Compound	Symmetry	Method	Remark	Mean electron effective mass [m_e]
orthorhombic CuPtPS2	No. 36	HSE06	doubtful	0.34